Simulation summary

| compound | symmetry | system | method | remark | result |
|---|---|---|---|---|---|
| Pt3Au2 | P-3m1 | - | EAM (force field) | - | V/N 16 Å^3/atom |
| Cs2KMoBrF5 | I4mm | biaxially strained by +3% in the (001) plane | hybrid DFT (HSE06) | - | largest local magnetic moment (spin contribution) 1.974 μ_B; ΔE vs. the undeformed cell 4.652 meV per atom; average in-plane normal stress (+ tensile, − compressive) 0.988 GPa |
| In2AlAsSb2 | P3m1 | biaxially strained by -1% in the (0001) plane | PET-OMat-S (machine-learned potential) | without LO-TO splitting | highest phonon wavenumber at q = 0 (without LO–TO splitting) 331 cm^-1 |
| Al2SnTe | I-42d | - | r2SCAN+D3(BJ) | - | V/N 30 Å^3/atom |
| Ca2PbSe3 | P-3m1 | - | WC | - | computed band gap 1.5 eV |
| Sc2Al3Ge | R-3m | - | DFT-LDA | - | density of states within about 0.2 eV of the Fermi energy 0.379 states/eV per atom |
| IrCuZn4 | P4/mmm | - | hybrid DFT (HSE06) | - | frequency of the lowest Γ-point optical mode (negative values denote imaginary frequencies) 45.43 cm^-1 |
| LiLa2CuO2S2 | P-4m2 | biaxially strained by -1.6% in the (100) plane | HISS | - | computed band gap 3.7 eV |